DFT results

Calculations on the reaction Rh(acac)* + O* → Rh(CH3C(O)CHC(CH2)O)* + OH* on Rh(111) (acac: acetylacetonate) with harmonic transition-state theory on rev-vdW-DF2 (remark: this method missed its lab check on barriers; the barrier may be too low, as DFT didn't follow the whole path) yield a log10 of the forward rate constant in site⁻¹ s⁻¹ at 200 °C and unit coverages of 1.9, a log10 of the forward rate constant in site⁻¹ s⁻¹ at 300 °C and unit coverages of 3.6, a log10 of the forward rate constant in site⁻¹ s⁻¹ at 400 °C and unit coverages of 4.9 and a log10(k_rev/s⁻¹) at 300 °C, per site at unit coverages of 1.8.

Calculations on the reaction (Cp)* → CHCHCHCHCH* on Ni/Si-terminated NiSi(010) (axes b < a < c) with harmonic transition-state theory on optB88-vdW//rev-vdW-DF2 (remark: the same calculation in rev-vdW-DF2 missed its lab check on barriers; the barrier may be too low, as DFT didn't follow the whole path) yield a log10 k_fwd (s⁻¹) at 200 °C of 0.1, a log10 k_fwd (s⁻¹) at 300 °C of 2.4 and a log10 k_fwd (s⁻¹) at 400 °C of 4.0.

With harmonic transition-state theory on rev-vdW-DF2, we obtain for the reaction MoO2(C2H5)I* → MoO2(C2H4)I* + H* on Mo(110) (remark: this method missed its lab check on barriers) a log10 k_fwd (s⁻¹) at 200 °C of 7.9, a log10 k_fwd (s⁻¹) at 300 °C of 8.7, a log10 k_fwd (s⁻¹) at 400 °C of 9.2 and a log10(k_rev/s⁻¹) at 300 °C, per site at unit coverages of 2.8.

With harmonic transition-state theory on r²SCAN+rVV10//rev-vdW-DF2, we obtain for the reaction Ti(CH3CH(CH3)O)* → Ti(CH3C(CH3)O)* + H* on Al-terminated Al3Ti(110) (remark: the same calculation in rev-vdW-DF2 missed its lab check on barriers; the barrier may be too low, as DFT didn't follow the whole path) a log10 k_fwd (s⁻¹) at 200 °C of 2.5, a log10 k_fwd (s⁻¹) at 300 °C of 4.2 and a log10 k_fwd (s⁻¹) at 400 °C of 5.3.

Calculations on the reaction Mo(N(CH3)2)4* → Mo(CH3NCH2)(N(CH3)2)3* + H* on Si-terminated hexagonal MoSi2(10-11) with harmonic transition-state theory on optB88-vdW//rev-vdW-DF2 (remark: the same calculation in rev-vdW-DF2 missed its lab check on barriers; the barrier may be too low, as DFT didn't follow the whole path) yield a log10 k_fwd (s⁻¹) at 200 °C of 6.0, a log10 k_fwd (s⁻¹) at 300 °C of 7.5, a log10 k_fwd (s⁻¹) at 400 °C of 8.6, a log10(k_rev/s⁻¹) at 300 °C, per site at unit coverages of 3.7 and a log10 of the reaction probability per gas-surface collision at 300 °C of 0.0.

With harmonic transition-state theory on r²SCAN+rVV10//rev-vdW-DF2, we obtain for AlF₃* → AlF₂* + F* on Ir(111) (remark: the same calculation in rev-vdW-DF2 missed its lab check on barriers) a log10 k_fwd (s⁻¹) at 200 °C of 0.8, a log10 k_fwd (s⁻¹) at 300 °C of 2.9, a log10 k_fwd (s⁻¹) at 400 °C of 4.4, a log10(k_rev/s⁻¹) at 300 °C, per site at unit coverages of 12.1 and a log10 of the reaction probability per gas-surface collision at 300 °C of -0.1.

Calculations on the reaction Al(Me-amd)Cl2* → AlCl2* + Me-amd* on Al-terminated θ-CuAl2(001) (Me-amd: N,N'-dimethylacetamidinate) with harmonic transition-state theory on optB88-vdW//rev-vdW-DF2 (remark: the same calculation in rev-vdW-DF2 missed its lab check on barriers) yield a log10 k_fwd (s⁻¹) at 200 °C of 8.2, a log10 k_fwd (s⁻¹) at 300 °C of 9.3, a log10 k_fwd (s⁻¹) at 400 °C of 10.0, a log10(k_rev/s⁻¹) at 300 °C, per site at unit coverages of 8.9 and a log10 of the reaction probability per gas-surface collision at 300 °C of 0.0.

Calculations on the reaction Ru(Cp)* + O* → Ru(cyclo[CCHCHCHCH])* + OH* on Ru(10-15) with harmonic transition-state theory on r²SCAN+rVV10//rev-vdW-DF2 (remark: the same calculation in rev-vdW-DF2 missed its lab check on barriers; the barrier may be far too high, as the path may not begin at the reactant's lowest pose) yield a log10 of the forward rate constant in site⁻¹ s⁻¹ at 200 °C and unit coverages of -2.8, a log10 of the forward rate constant in site⁻¹ s⁻¹ at 300 °C and unit coverages of 0.0, a log10 of the forward rate constant in site⁻¹ s⁻¹ at 400 °C and unit coverages of 1.9 and a log10(k_rev/s⁻¹) at 300 °C, per site at unit coverages of 3.0.